Computed values

the elementary step N2H4* ⟶ NH2NH* + H* on a Ru(10-15) surface precovered with 4-isopropyltoluene at 0.6 nm⁻² (1.69 nm² cell, cymene: p-cymene) was studied in RPBE//rev-vdW-DF2 (remark: not checked against measurements; the search may have missed a lower arrangement of the layer), where its reaction energy for separately adsorbed reactants and products equals -0.20 eV.

Within r2SCAN+rVV10, the etch step COF2(g) → COF (on 1 O and 1 Ti) + F (on 1 Ti) (COF2 breaking its C-F bond) on bare anatase TiO2(001) (1.28 nm² cell) (remark: the path starts from an adduct; the saddle covers only a later part of the step; the surface is metastable, as it has a lower form) is found to have a zero-point energy correction to the activation barrier, relative to the adsorbed state of -0.02 eV.

Within ωB97M-V/C-PCM//B3LYP-D4, the aqueous reaction Sc(OH)2(H2O)-OSi(OH)3 + F⁻ (Sc–O cleavage, Sc silicate cluster model) (plus 3 explicit H2O, etchant conc. 1 M, route beginning with attachment of the incoming group to the metal) (remark: this method missed its lab check; the metal has fewer neighbors than in many solids, so may react far more easily than its film; the metal may hold too few waters; ωB97M-V's barriers on metals are below measured ones; forms with a further bridge, which can be much lower, were left out) is found to have a ΔG‡ at 25 °C (maximum rise in G from the reactants or any prior minimum) of 45.6 kJ mol⁻¹ and a log10 of the Eyring rate constant per bond (s⁻¹) at 25 °C and 1 M etchant of 4.8.

Within r2SCAN+rVV10 with HSE06 band edges, a substitutional phosphorus impurity at the magnesium site in ordered Mg0.5Zn0.5Se (P-4m2, no. 115) (atomically ordered alloy) is found to have a highest stable charge state of 3 e and a lowest value of q among the stable charge states of -1 e.

Within rev-vdW-DF2, interstitial N in the subsurface of Si/Ti-terminated Ti5Si3(0001) (most favorable subsurface site in the top 2.15 Å for the most weakly adsorbed atom at a coverage of 4.2 N atoms per nm² (2 per supercell), the rest left on the surface) is found to have a Δr_max of the host atoms (due to all N in the cell) of 0.22 Å and an elastic energy stored in the cell's host lattice by all its nitrogen atoms of 0.42 eV.

Within r2SCAN with half a core hole, an O atom (neighbours Ga at 1.81 Å (which has 4 O), Zn at 1.84 Å (4 O), Zn at 1.95 Å (4 O)) in amorphous GaZnO_x (Ga/Zn = 2/1) (melt-quench model no. 5, without defects, 1 eV smearing, energy calibration from the experimental ZnO peak position) (remark: such values missed their lab check; a learned potential made the glass) is found to have an O K-edge XANES onset energy at σ = 0.25 Mb of 532.59 eV, an O K-edge XAS centroid (528–548 eV) of 539.17 eV, a photon energy of the 1st of 3 absorption maxima at the oxygen K edge of 536.4 eV, a position of the 2nd of 3 oxygen K-edge absorption peaks of 541.0 eV and an energy of the 3rd of 3 absorption maxima at the oxygen K edge of 545.3 eV.

The ligand transfer F* + SiCl4 → Cl* + SiFCl3, which hands Cl to the added Zn atom (originally bonded to 5 F) on ZnF2(110) with an extra ZnF2 formula unit (surface unit cell of 1.65 nm²) was studied in ωB97M-V//r2SCAN+rVV10 (remark: r2SCAN+rVV10 missed its lab check on barriers; a barrierless path may exist; the product has a lower form), where its effective barrier including desorption, defined as the largest rise from any state to a later state equals 0.80 eV.

An ordered monolayer of the thiol C6H6S (R-SH → RS* + H*, R = phenyl, H* on a surface anion) on clean MgO(100) surface was studied in optB88-vdW on rev-vdW-DF2 geometries (remark: not checked against measurements; a small difference, which magnifies errors; at one density or more, protons moved, so the layer isn't quite the equation's product), where its incremental reaction energy per added molecule (3.25 → 3.79 nm⁻², negative if exothermic) equals -1.0 eV and its incremental reaction energy per added molecule (3.79 → 4.55 nm⁻², negative if exothermic) equals -1.1 eV.

Within HSE06, a substitutional cadmium impurity at the gallium site in β-gallium sesquioxide (ground-state configuration in each charge state) (remark: not checked against measurements) is found to have an E_f(strained) − E_f(unstrained) for q = -1 at EF = E_VBM, hydrostatic ΔV/V0 = -1.5% of 199 meV, an E_f(strained) − E_f(unstrained) for q = -1 at EF = E_VBM, hydrostatic ΔV/V0 = +1.5% of -197 meV, a ΔE_form (-2% biaxial strain, (001) plane, q = -1, EF at VBM) of 398 meV, a ΔE_form (+2% biaxial strain, (001) plane, q = -1, EF at VBM) of -523 meV, a strain-induced shift in formation energy for charge state q = -1 with EF at the valence band maximum, uniaxial stress along [100], ε = -1% of 44 meV and a strain-induced shift in formation energy for charge state q = -1 with EF at the valence band maximum, uniaxial stress along [100], ε = +1% of -47 meV.

Within HSE06-D3(BJ)//r2SCAN+rVV10 with a ωB97M-V cluster correction, the etch step (*Ge)2(*SiF)SiF + F(g) → (*Ge)(*SiF)SiF2 + *Ge• (F• breaking the Si-Ge back bond, from the Si side; Ge in place of two of the site's Si neighbours) on Si(100)-(2×1), with one F on each dimer atom (1.18 nm² cell) (remark: not checked against measurements; its electronic state is in doubt) is found to have a ΔE from the separated reactants to the product of -3.79 eV.

Within harmonic transition-state theory on RPBE//rev-vdW-DF2, the surface reaction CHCCHCC(ads) → CCCHCC(ads) + H(ads) on CoAl(110) (Al/Co termination, Al precoverage 14.3 nm⁻²) (0.91 nm² surface supercell) (remark: the surface itself rearranges) is found to have a log10(kf/s⁻¹) at 200 °C of -3.4, a log10(kf/s⁻¹) at 300 °C of -0.4, a log10(kf/s⁻¹) at 400 °C of 1.8 and a common logarithm of the rate constant of the back reaction in s⁻¹ per site, at 300 °C and unit coverages of -3.4.

Within HSE06, an N vacancy in the near-interface region of SiO2 on polar-face GaN (5.9 Å into GaN from interface 2, N-face GaN (000-1) / SiO2, 4-fold Ga coordination) (remark: one site in one model; a metastable level; this method missed its lab check) is found to have an ε(+2/+1) − E_VBM, GaN of 0.45 eV, a trap level (+2/+1) below EC of GaN of 2.76 eV, an ε(+2/+1) − E_VBM, a-SiO2 of 1.53 eV and an E_CBM(a-SiO2) − ε(+2/+1) of 5.94 eV.

the reaction SiH2N(CH3)2* → N(CH3)2* + SiH2* on Mo/Si-terminated tetragonal MoSi2(110) was studied in harmonic transition-state theory on optB88-vdW//rev-vdW-DF2 (remark: the same calculation in rev-vdW-DF2 missed its lab check on barriers), where its log10(kf/s⁻¹) at 200 °C equals 6.6, its log10(kf/s⁻¹) at 300 °C equals 7.6, its log10(kf/s⁻¹) at 400 °C equals 8.4 and its common logarithm of the rate constant of the back reaction in s⁻¹ per site, at 300 °C and unit coverages equals 6.6.

the O-site F dopant in amorphous InGaZnO (In/Ga/Zn = 1/1/2) (O site with In–O bonds of 2.04 and 2.17 Å and Zn–O bonds of 2.07 and 2.10 Å before substitution) was studied in DD-PBE0 (remark: a learned potential made the glass; not checked against measurements; one site in one model; one of its charges may have a lower form), where its (−1/+1) defect level below the bottom of the conduction band equals 0.07 eV.

Within r2SCAN+rVV10, the reaction Al-O + HBr → Al-Br + H-O of one molecule with one Al-O bond in Al2SiO5 (amorphous) (one scissile bond of 2.09 Å picked for a low-energy TS, attacked Al centre bearing 5 O, departing O bearing 1 Si and 2 Al at 92° and 132° to the scissile bond) (remark: barely checked against measurements; a learned potential made the glass; probably about 0.2 eV too low, to judge by coupled cluster on molecules; the search is unsure in glasses with a metal) is found to have a transition-state energy relative to the gas-phase molecule and pristine glass of 0.12 eV and a transition-state energy above the molecule's lowest state beside the bond of 0.74 eV.

A germanium–lithium defect pair (Ge_Si–Li_i) in alpha-quartz silicon(IV) oxide (net charge -1 e) was studied in r²SCAN (remark: such values missed their lab check), where its defect-induced change in the 2p binding energy of one silicon atom 3.4 Å from the center of the defect (initial-state model, relative to the perfect crystal) equals -1.28 eV, its defect-induced change in the 2p binding energy of one silicon atom 3.5 Å from the center of the defect (initial-state model, relative to the perfect crystal) equals -2.27 eV, its defect-induced change in the 1s binding energy of one oxygen atom 3.6 Å from the center of the defect (initial-state model, relative to the perfect crystal) equals -0.81 eV, its initial-state ΔEB(O 1s), defective minus perfect crystal, for a single atom 3.7 Å from the defect centre (lower signed value of 2 site types there) equals -1.30 eV, its initial-state O 1s core-level shift (CLS, binding-energy scale) from pristine bulk for one atom in the shell 3.7 Å from the defect center, higher in value of the shell's 2 site classes equals -0.84 eV and its defect-induced change in the 1s binding energy of one oxygen atom 4.1 Å from the center of the defect (initial-state model, relative to the perfect crystal) equals -0.53 eV.

Within HSE06 on r2SCAN+rVV10 geometries, the 180° domain wall on (010) in polar orthorhombic (Pca21) Zr0.875Ce0.125O2 (with the tetragonal pattern kept and the polar layers in register, one random arrangement of 216 sites) (remark: not checked against measurements; the walls aren't all flat) is found to have an EDW of 178 mJ/m².

An O atom (bonded to 1 In and 2 Zn; to 2 In and 2 Zn without the defect; 2.50 Å from the defect) at an O vacancy (charge +2; the missing O was bonded to 1 Ga and 3 Zn; nearest metals Zn at 2.3 Å, Zn at 2.4 Å, Zn at 2.6 Å, Ga at 3.0 Å and Zn at 3.4 Å) in amorphous In-Ga-Zn-O (In:Ga:Zn = 2:1:3) was studied in HSE06 on r2SCAN geometries (remark: such values missed their lab check; a learned potential made the glass), where its NQCC C_Q for ¹⁷O equals 5.57 MHz.

Within PBE0-D3(BJ)//ωB97X-D3(BJ), gaseous W(CO)3 (name: tricarbonyltungsten) is found to have an adiabatic electron affinity (EA_a) of 1.84 eV.

Within r2SCAN+rVV10, polar orthorhombic (Pca21) Hf0.5Zr0.5O2 with Lu on 6.25% of the cation sites and compensating vacancies on 1.56% of the O sites ((001) film, -2% biaxial strain, Hf15Zr15Lu2O63 SQS cell, homogeneous polarization switching via Pbcm with O crossing the cation planes) is found to have an average displacement of the anions with respect to the cations of 0.697 Å and a path-averaged dynamical charge of the anion of -1.97 e.

Within a mean-field microkinetic model on rev-vdW-DF2 (worse than guessing on published processes), thermal atomic layer deposition of rhodium from [Rh(acac)(cod)] and NH3 on the Rh(211) surface (doses: 10 Pa for 2 s then 100 Pa for 10 s, with 5 s purges, acac: acetylacetonate, cod: 1,5-cyclooctadiene) (remark: this model missed its lab check; every site acts as a step edge in the model; the precursor already loosens a ligand as it lands; the model has no sink for the precursor's carbon, so any that stays limits growth; no growth of Rh, with solid C favoured; that may be false, as this functional puts deposition too far uphill; the cycles swing, perhaps falsely, and their mean is taken) is found to have a net Rh atom uptake per ALD cycle at 300 °C of 0.069 atoms/nm².

Within DD-PBE0 on HSE06 geometries, a silicon–titanium defect pair (Si_N–Ti_Si) in beta-trisilicon tetranitride (P63/m, no. 176) (charge +2, spin 3/2, on the N site with 3 Si at a mean 1.74 Å, about Cs symmetry, nucleus: Si with 4 N at 1.73 to 1.74 Å, 4.85 Å from the atom with the most spin, mean of 2 alike) (remark: the ground state is unsure; the isotropic part lacks core polarization) is found to have a Fermi-contact hyperfine coupling a for silicon-29 of -5.68 MHz and a ²⁹Si dipolar hyperfine coupling T (A∥ = a_iso + 2T) of -0.51 MHz.

A Ga atom (bonded to 4 O; 3.28 Å from the defect) at an O vacancy holding one H (charge +1; as H on metal; the missing O was bonded to 2 Ga and 2 Zn; nearest metals Zn at 1.8 Å, Ga at 1.9 Å, Ga at 2.4 Å, Zn at 2.4 Å and Ga at 3.5 Å) in amorphous In-Ga-Zn-O (In:Ga:Zn = 1:3:6) was studied in HSE06 on r2SCAN geometries (remark: such values missed their lab check; a learned potential made the glass), where its NQCC C_Q for Ga-71 equals -18.8 MHz.

A surface Mo atom (bonded to H and 10 Mo, and to B of the adsorbate; level with the adsorbate-free surface's top heavy atom; one of 3 alike) beside intact adsorbed BH3 on bare Mo(110) (coverage 0.89 per nm²) was studied in r2SCAN+rVV10, where its Mo-H bond distance equals 2.04 Å, its min. Mo-Mo bond distance equals 2.68 Å, its d_max(Mo–Mo) equals 3.14 Å and its length of the Mo-B bond to the adsorbed species equals 2.29 Å.